At the r²SCAN+rVV10 level, a freestanding HfO2 membrane with (010) faces and 6 cation layers, derived from the polar oIII polymorph (Pca2_1) (polar axis c, with 4 H2O taken up on each face per 26 Å² cell) (remark: not checked against measurements; some molecules are loosely bound and turn easily; sensitive to the arrangement of H; the k-mesh can miss a band edge) shows an ionisation energy (mean of both faces) of 7.73 eV, an electron affinity χ (two-surface average) of 2.82 eV and a calculated bandgap energy (counting any surface states) of 4.90 eV.
According to r²SCAN+rVV10, a free-standing (111) film of 2 cation layers cut from monoclinic (P21/c) Hf0.5Zr0.5O2 (Hf and Zr in alternate planes, in-plane lattice relaxed, with areas as cut, bare) (remark: not checked against measurements; the film left that phase as it relaxed, and what it became depends on the search; the k-mesh can miss a band edge) has an ionisation energy (mean of both faces) of 7.79 eV, an electron affinity χ (two-surface average) of 3.09 eV and a calculated bandgap energy (counting any surface states) of 4.69 eV.
According to r²SCAN+rVV10, a freestanding (111)-oriented monoclinic ZrO2 (P21/c) thin film with a thickness of 3 cation layers (with 4 × (O replaced by 2 F) on each face per 49 Å² cell) (remark: not checked against measurements; the k-mesh can miss a band edge) has an ionisation energy (mean of both faces) of 9.75 eV, an electron affinity χ (two-surface average) of 5.23 eV and a calculated bandgap energy (counting any surface states) of 4.52 eV.
According to r²SCAN+rVV10, a free-standing (101) film of 6 cation layers cut from rutile (P42/mnm) TiO2 (2×1 cell, with 7 H2O taken up on each face per 50 Å² cell) (remark: the same calculation in HSE06 missed its lab check; some molecules are loosely bound and turn easily; sensitive to the arrangement of H; the k-mesh can miss a band edge) has an ionization energy (IE) from the bulk VBM to the higher of the two faces' vacuum levels of 6.86 eV and a bulk-referenced ionization potential on the side with the lower vacuum level of 6.74 eV.